We ran r2SCAN+rVV10, from the elastic constants on rock-salt yttrium bismuthide and found that its longitudinal sound speed of a polycrystal is 3.73 km/s, its shear sound speed of a polycrystal is 2.17 km/s and its Debye temperature from the elastic constants is 223 K.